Computed values

At the DFT (PBE) level, ZrV2 [Fd-3m] (on the lattice of ZrFe2) shows a near-Fermi-level density of states (DOS, window half-width ≈ 0.2 eV) of 1.459 states/eV per atom.
According to DFT-LDA, Pt4GeSi3 [Pm] has a near-Fermi-level density of states (DOS, window half-width ≈ 0.2 eV) of 0.234 states/eV per atom.